Calculated properties

crystal & space group & method & result \\
\hline
TaCa₃O₆ & R3̄, #148 & r²SCAN & magnitude of the O spin magnetic moment with spin-orbit coupling 0.16 μ_B; net spin magnetisation including spin-orbit coupling 1.00 μB per formula unit \\
NpBaNa₂F₈ & I4̄m2, #119 & r2SCAN+U & magnetization 0.19 T \\
ordered SrZnGe₀.₅Si₀.₅ & P6̄m2, #187 & r²SCAN & real part of the relative permittivity at 633 nm 8.3; imaginary permittivity ε″ at 633 nm 24 \\
PdPtAl & P63/mmc & r²SCAN & ratio of absorption cross-section to particle volume for a small sphere suspended in water at wavelengths of 400 to 700 nm 21 μm²/μm³; ratio of absorption cross-section to particle volume for a small sphere suspended in water at wavelengths of 700 to 1350 nm 4.6 μm²/μm³ \\
Ni₈FeSi₂ & Immm, #71 & r²SCAN & zz component of the Fe electric-field-gradient tensor in its principal axis system -0.63 ×10²¹ V/m²; EFG asymmetry parameter η at the Fe site 0.01; zz component of the Si electric-field-gradient tensor in its principal axis system -1.25 ×10²¹ V/m²; EFG asymmetry parameter η at the Si site 0.72 \\
Ga₂Mg₃Y & Immm, #71 & r²SCAN & bare intraband plasma frequency ħω_p 2.56 eV; lowest principal unscreened plasma frequency 2.49 eV; lowest plasmon energy ħω_pl 12.92 eV; plasmonic figure of merit −ε′/ε″ at 633 nm 0.04; solar energy absorption of an opaque layer 39 %; luminous transmittance T_lum for a 10 nm thin film 16 % \\
calcium zinc phosphate & P1̄, #2 & r2SCAN shifted to the HSE06 gap & refractive index n at 50° from [010] (λ = 589 nm) 1.63; refractive index at 589 nm in a direction 38° from the a axis 1.65; refractive index n at 41° from [010] (λ = 589 nm) 1.66 \\
Cu₂RuHf₃ & P4/mmm, #123 & r²SCAN & intraband plasma frequency 3.23 eV; vF,rms 3.39 ×10⁵ m/s; ρλ 17.4 ×10⁻¹⁶ Ω m²; minimum plasma frequency 1.86 eV; plasma frequency along the direction where it is highest 3.73 eV; resistivity × MFP along the best axis 13.3 ×10⁻¹⁶ Ω m² \\